Simulation summary

r2SCAN+U+rVV10 run on CuSiO3 [P-1] finished: B0 = 89 GPa
DFT-r2SCAN run on CaNb6Ga [P4/nmm] finished: cell volume per atom = 19.5 Å³/atom
DFT-r2SCAN run on Li2GeIrO6 [Pnn2] finished: E_form = -1.52 eV/atom
DFT-r2SCAN run on TiO2 [Pnma] finished: E_form = -3.26 eV/atom; vs measured: TiO2 (phase not stated): formation enthalpy = -944.7 kJ/mol (from enthalpy of combustion of the metal)
r2SCAN+rVV10 run on Ag2Hg2GeO5 [P2_1] finished: density = 8.45 g/cm3, E_hull (compound itself excluded from the hull) = 47 meV per atom, cohesive energy = 3.37 eV/atom
DFT-r2SCAN run on V7Tc7Ni3Al4B14 [Amm2] finished: cell volume per atom = 9.9 Å³/atom
DFT-r2SCAN run on NaSr7Ti4V4N16 [Cm] finished: magnetic moment = 0.00 μ_B/atom
DFT-r2SCAN run on YSc4N5 [C2/m] finished: density = 4.67 g/cm3, E_hull (compound itself excluded from the hull) = 42 meV per atom, cohesive energy = 6.51 eV/atom
r2SCAN+rVV10 run on BaCdInBi2 [R-3m] finished: modulus of rigidity = 16 GPa, modulus of elasticity in tension = 42 GPa
DFT-HSE06 run on Cs4SrCdTe4 [I222] finished: calculated Eg = 2.82 eV
DFT-r2SCAN run on Cr4Si3 [C2/m] finished: E_form = 0.01 eV/atom
r2SCAN+rVV10 run on MgNi4S5 [P6_3/mmc] finished: site magnetic moment (max.) = 1.32 Bohr magnetons
DFT-r2SCAN run on CrRu3Ga2 [P-3m1] finished: E_form = -0.25 eV/atom
DFT-r2SCAN run on Na2MnCr2Se6 [C2/m] finished: density = 4.61 g/cm3, E_hull (compound itself excluded from the hull) = 3 meV per atom, cohesive energy = 3.49 eV/atom
r2SCAN+rVV10 run on BiRhRuO6 [P2_1/c] finished: magnetic moment = 0.00 μ_B/atom
DFT-r2SCAN run on SrCaLu2O5 [Cmcm] finished: cell volume per atom = 14.1 Å³/atom